Calculated properties

With optB88-vdW//r2SCAN+rVV10, we obtain for the reaction MoO2Cl2 → MoO2Cl* + Cl* at a full inhibitor layer of butanethiol (bound by BuSH + F* → C4H9S* + HF; 4.2 per nm²) on a-HfO$_2$ (F coverage: 6.7 nm⁻²) (simulation cell cross-section 1.19 nm²) (remark: not checked against measurements; from a constrained structure, not a true saddle; one patch of a glass that a learned potential made; the slab has a lower form) an apparent activation energy relative to the separated reactants of 0.34 eV, a transition-state energy relative to the adsorbed state of 1.33 eV and a shift of the transition-state energy by the inhibitor, inhibited less uninhibited surface, each at its best site of 1.11 eV.
With optB88-vdW//r2SCAN+rVV10, we obtain for the reaction Hf(NMe2)4 → Hf(NMe2)3* + NMe2* (Hf(NMe2)4 = tetrakis(dimethylamido)hafnium) at a full inhibitor layer of aniline (bound by aniline → C6H6N* + ½ H2; 2.7 per nm²) on bare tungsten(110) (simulation cell cross-section 1.48 nm²) (remark: not checked against measurements; the inhibitors move aside, over an unknown barrier) an apparent activation energy relative to the separated reactants of 0.81 eV, a transition-state energy relative to the adsorbed state of 1.92 eV, a shift of the transition-state energy by the inhibitor, inhibited less uninhibited surface, each at its best site of 3.77 eV and a reaction energy before product desorption, relative to the separated reactants of -0.32 eV.
Calculations on the reaction Ru(EtCp)2 → C14H17Ru* + H* (by C-H scission; Ru(EtCp)2 = bis(ethylcyclopentadienyl)ruthenium) at a full inhibitor layer of phenylphosphonic acid (bound by PhPO3H2 → PC6H6O3* + ½ H2; 1.9 per nm²), less one molecule per cell, on bare ruthenium(0001) (simulation cell cross-section 1.57 nm²) with r2SCAN+rVV10 (remark: not checked against measurements) yield an apparent activation energy relative to the separated reactants of -1.36 eV, a transition-state energy relative to the adsorbed state of 0.07 eV, a shift of the transition-state energy by the inhibitor, inhibited less uninhibited surface, each at its best site of 0.93 eV and a reaction energy before product desorption, relative to the separated reactants of -2.12 eV.
With r2SCAN+rVV10, we obtain for the reaction MoCl5 → MoCl4* + Cl* at a full inhibitor layer of butanoic acid (bound by nPrCOOH → C4H7O2* + ½ H2; 5.6 per nm²) on bare TiN(100) surface (simulation cell cross-section 1.78 nm²) (remark: not checked against measurements; an unconfirmed saddle) an apparent activation energy relative to the separated reactants of 0.50 eV and a shift of the transition-state energy by the inhibitor, inhibited less uninhibited surface, each at its best site of 6.13 eV.
Calculations on the reaction HfCp2Me2 → Hf(C5H5)2Me* + Me* (HfCp2Me2 = bis(cyclopentadienyl)dimethylhafnium) on bare Mo(110) (1.12 nm² cell) with RPBE//r2SCAN+rVV10 (remark: r2SCAN+rVV10 missed its lab check on barriers; a higher saddle may lie on the way; a lower path may exist; other bonds change too) yield an apparent activation energy relative to the separated reactants of 0.73 eV and a largest local barrier along the path, from an on-path minimum of 0.22 eV.
With rev-vdW-DF2//r2SCAN+rVV10, we obtain for the reaction [C7H8N]* + Ru(EtCp)2 → EtCp* + [C7H8N]Ru(EtCp) (Ru(EtCp)2 = bis(ethylcyclopentadienyl)ruthenium) at a full inhibitor layer of p-toluidine (bound by toluidine → C7H8N* + ½ H2; 4.0 per nm²) on bare copper(111) (simulation cell cross-section 1.48 nm²) (remark: not checked against measurements; a higher saddle may lie on the way; a surface atom is drawn up, over an unknown barrier; an inhibitor lifts off the surface, over an unknown barrier; from a constrained structure, not a true saddle; the products lie above the transition state) an apparent activation energy relative to the separated reactants of 3.56 eV.
With optB88-vdW//r2SCAN+rVV10, we obtain for the reaction [C2H3O2]* + Mo(MeCp)(CO)2(NO) → [C2H3O2]Mo(MeCp)(CO)(NO)* + CO (Mo(MeCp)(CO)2(NO) = dicarbonyl(methylcyclopentadienyl)(nitrosyl)molybdenum) at a full inhibitor layer of acetic acid (bound by AcOH + OH* → C2H3O2* + H2O; 3.4 per nm²), less one molecule per cell, on amorphous SiO2 with 4.1 OH per nm² (1.45 nm² cell) (remark: not checked against measurements; from a constrained structure, not a true saddle; one patch of a glass that a learned potential made; the slab has a lower form) an apparent activation energy relative to the separated reactants of 0.59 eV and a transition-state energy relative to the adsorbed state of 1.53 eV.
With r2SCAN+rVV10, we obtain for the reaction Ru(tmm)(CO)3 → C7H5O3Ru* + H* (by C-H scission, and then H2O leaves to the gas; Ru(tmm)(CO)3 = tricarbonyl(trimethylenemethane)ruthenium) at a full inhibitor layer of (dimethylamino)trimethylsilane (bound by SiMe3(NMe2) + H* → SiC3H9* + C2H7N; 2.8 per nm²), less one molecule per cell, on wurtzite-type CoO(0001) surface with a bridging OH coverage of 5.7 nm⁻² (model of the native oxide of Co) (simulation cell cross-section 1.40 nm²) (remark: not checked against measurements) an apparent activation energy relative to the separated reactants of 0.43 eV, a transition-state energy relative to the adsorbed state of 1.26 eV, a shift of the transition-state energy by the inhibitor, inhibited less uninhibited surface, each at its best site of 0.20 eV, a reaction energy before product desorption, relative to the separated reactants of -0.05 eV and a reaction energy between isolated reactants and isolated products of 0.89 eV.